DFT results

Q: What does r²SCAN+rVV10//rev-vdW-DF2 give for the reaction CH3CH2I* → CH2CH2I* + H* on W(110) (remark: not checked against measurements)?
A: The reaction energy with each species adsorbed separately is -0.78 eV.

Task: estimate the RPBE//rev-vdW-DF2 result for the reaction cyclo[CCCHCHCH]* → cyclo[CCCCHCH]* + H* on Al/Ir-terminated IrAl(110) (remark: not checked against measurements).
Answer: reaction energy with each species adsorbed separately 1.49 eV

Q: What does r²SCAN+rVV10 give for the reaction Si-H* + PH2(tBu) → Si-PH(tBu)* + H2 (PH2(tBu) = (tert-butyl)phosphine) on H/Si(100)-(2×1) at one H per dimer atom (slab cell with a surface area of 1.18 nm²) (remark: not checked against measurements)?
A: The energy of the separated products relative to the separated reactants is -0.35 eV.

Task: estimate the rev-vdW-DF2 result for dissociation of adsorbed cyclo[C(CHCH3)CHCHCHCHCH] into cyclo[C(CHCH2)CHCHCHCHCH]* and H* on Mo(111) (remark: not checked against measurements).
Answer: reaction energy with each species adsorbed separately -0.31 eV

Task: estimate the r²SCAN+rVV10//rev-vdW-DF2 result for *CHCHCCH2O + *O → *CHCHCCHO + *OH on Ru(10-15) (remark: not checked against measurements).
Answer: reaction energy with each species adsorbed separately -0.08 eV

Q: What does r²SCAN+rVV10 give for the reaction Ru(tmm)(CO)3 → Ru(tmm)(CO)2* + CO (Ru(tmm)(CO)3 = tricarbonyl(trimethylenemethane)ruthenium) at a full inhibitor layer of acetic acid (bound by AcOH + OH* → C2H3O2* + H2O; 3.4 per nm²) on amorphous WO3 with 4.1 OH per nm² (a model of tungsten's native oxide) (1.46 nm² cell) (remark: not checked against measurements; one patch of a glass that a learned potential made)?
A: The energy change of reaction from isolated reactants to adsorbed products is 0.59 eV and the energy of the separated products relative to the separated reactants is 0.92 eV.

Task: estimate the r²SCAN+rVV10//rev-vdW-DF2 result for the reaction Rh(C2H5)(CO)2* → Rh(CO)2* + C2H5* on Rh(111) (remark: this method puts whole depositions too far uphill; the slab's lower magnetic state isn't used).
Answer: reaction energy with each species adsorbed separately 0.14 eV

Task: estimate the r²SCAN+rVV10//rev-vdW-DF2 result for the reaction TiCpCl3* + Al(CH3)3* → Al(CH3)3Cl* + TiCpCl2* on Al-terminated γ-TiAl(110) (remark: this method puts whole depositions too far uphill; the energy of spin polarization is rev-vdW-DF2's; the slab's lower magnetic state isn't used).
Answer: reaction energy with each species adsorbed separately -0.60 eV

Task: estimate the r²SCAN+rVV10 result for the reaction O-H* + Hf(NEtMe)4 → O-Hf(NEtMe)3* + HNEtMe (Hf(NEtMe)4 = tetrakis(ethylmethylamido)hafnium) on amorphous Al2O3 with 7.2 OH per 100 Å² of surface (slab cell with a surface area of 2.22 nm²) (remark: not checked against measurements; one patch of a glass that a learned potential made; the slab has a lower form).
Answer: energy change of reaction from isolated reactants to adsorbed products -1.98 eV, energy of the separated products relative to the separated reactants -1.87 eV and ΔE_des (gaseous product) 0.11 eV

Task: estimate the RPBE//rev-vdW-DF2 result for Ti(N(CH3)2)Cl2(ad) → TiCl2(ad) + N(CH3)2(ad) on TiN(100) (N/Ti termination) (remark: this method puts whole depositions too far uphill).
Answer: reaction energy with each species adsorbed separately 0.69 eV

Task: estimate the r²SCAN+rVV10//rev-vdW-DF2 result for CH3C(C)CH2_ads → CH3C(C)CH_ads + H_ads on aluminum-terminated RuAl(100) (remark: not checked against measurements).
Answer: reaction energy with each species adsorbed separately 0.61 eV

Task: estimate the optB88-vdW//rev-vdW-DF2 result for the elementary step c-[CHCHCHCHCHCHCHCH]* → CHCHCHCHCHCHCHCH* on Cu(111) (remark: not checked against measurements).
Answer: reaction energy with each species adsorbed separately 1.22 eV

Task: estimate the rev-vdW-DF2 result for the elementary step *SiH2N(C(CH3)(NCH3))(CH3) → *SiHN(C(CH3)(NCH3))(CH3) + *H over CoSi2(111) (Si-terminated) (remark: not checked against measurements).
Answer: reaction energy with each species adsorbed separately 0.00 eV

Task: estimate the RPBE//rev-vdW-DF2 result for the reaction Mo(C6H6)2* → Mo(cyclo[CCHCHCHCHCH])(C6H6)* + H* on Si-terminated hexagonal MoSi2(10-11) (remark: this method puts whole depositions too far uphill).
Answer: reaction energy with each species adsorbed separately -0.84 eV

Q: What does rev-vdW-DF2 give for the reaction Ti(N(CH3)2)2Cl2* → Ti(CH3NCH2)(N(CH3)2)Cl2* + H* on Al-terminated Al3Ti(110) (remark: this method puts whole depositions too far uphill)?
A: The reaction energy with each species adsorbed separately is 0.49 eV.

Q: What does rev-vdW-DF2 give for the dissociation of adsorbed C2H5 into adsorbed C2H4 and H on Co/Si-terminated CoSi(100) at a preadsorbed Si coverage of 15.4 nm⁻² (lateral cell area: 1.17 nm²) (remark: not checked against measurements; the surface itself rearranges; the layer rearranges into a higher form than its reference, and a lower one may exist)?
A: The reaction energy with each species adsorbed separately is -0.20 eV.